Simulation summary

Compound & Space group & System & Theory & Calculated E_gap [eV] \\
\hline
C5H4Br2OS2 & C2/c, No. 15 & - & evGW0@r²SCAN & 4.8 \\
BaAgAl2 & R-3m & - & PBEsol & 0.0 \\
Sb2Te3 & - & 2D sheet & PBE0@PBE & 1.7 \\
C6H6N4O2 & P-1, No. 2 & +2% biaxial strain in the (100) plane, other dimensions held & HISS & 4.6 \\